Computed values

Within DFT-r2SCAN, BaB2C2 in P4/mbm is found to have a Bader partial charge averaged over Ba sites of 1.38 e, a Bader partial charge averaged over B sites of 1.81 e and a Bader partial charge averaged over C sites of -2.50 e. Ba8Bi5F in I-4, no. 82 was studied in r2SCAN+rVV10, where its electron band mass equals 0.29 mₑ. Li4Ge5O12 in P-1, no. 2 was studied in DFT-r2SCAN, where its ΔE_hull equals 1 meV/atom, its atomisation energy per atom equals 4.84 eV per atom and its density equals 4.66 g cm⁻³. Ca2MnRh4As3 in P-4m2, no. 115 was studied in DFT-r2SCAN, where its mean atomic volume equals 17.6 Å3/atom. Rb2RhSe2 in Immm, no. 71 was studied in r2SCAN+rVV10, where its energy offset ΔE to the next same-spin valence band equals 0.02 eV. AgH3F4 in R-3c, no. 167 was studied in DFT-r2SCAN, where its Bader volume averaged over Ag sites equals 19.1 Å3, its Bader volume averaged over H sites equals 0.9 Å3 and its Bader volume averaged over F sites equals 14.5 Å3. Within DFT-r2SCAN, HfCu2Ga2 in I4/mmm is found to have a CIELAB lightness L* of 75, an a* value of -3, a CIE b* of 11 and a chroma C* of 11. CrB-type ZrNi was studied in DFT-r2SCAN, where its imaginary part of the interband dielectric function at 3 eV equals 18 and its imaginary part of the interband dielectric function at 5 eV equals 9.6. Within DFT-HSE06, Na2PdRh2Se6 in C2/m, no. 12 is found to have a theoretical energy gap of 1.07 eV. V6FeAl in Pm-3 was studied in r2SCAN + spin-orbit coupling, where its spin magnetization μ₀M equals 0.07 T. Within DFT-r2SCAN, Ir4Ge5 in P21/m is found to have a theoretical band gap with SOC of 0.00 eV. Within DFT-r2SCAN, KNa2CuF6 in P21/c, no. 14 is found to have a mean atomic volume of 13.7 Å3/atom. Within r2SCAN+rVV10, Ba2MnUTe6 in I4/m, no. 87 is found to have a N(EF) including spin-orbit coupling of 0.16 per eV per atom. Within DFT-r2SCAN, MgCr2Se4 in Fd-3m is found to have an electron band mass of 0.69 mₑ. Within DFT-r2SCAN, Ta3RuRh2 in P4/mmm, no. 123 is found to have a NN Ta–Ru separation of 2.72 Å and a NN Ta–Rh separation of 2.78 Å. ScMgRh2 in P4/mmm, no. 123 was studied in DFT-r2SCAN (remark: metallic, and in good metals electrons carry most of the heat), where its Pugh's ratio B/G equals 2.12, its longitudinal wave speed cL equals 5.57 km/s, its shear sound velocity equals 3.00 km/s, its average speed of sound equals 3.35 km/s, its Debye temperature θD equals 399 K and its κ_min equals 1.0 W/(m·K).